rev-vdW-DF2 gives the reaction tmm* → CH2C(CH)CH2* + H* on Ru(10-15) (tmm: trimethylenemethane) a d(C–H) at the transition state for the bond being cleaved of 1.66 Å, a magnitude of the TS imaginary frequency with the slab atoms held fixed of 814 1/cm, a q_Bader(ads) at the TS of -0.62 e and a zero-point vibrational energy correction to the forward reaction barrier of -0.19 eV.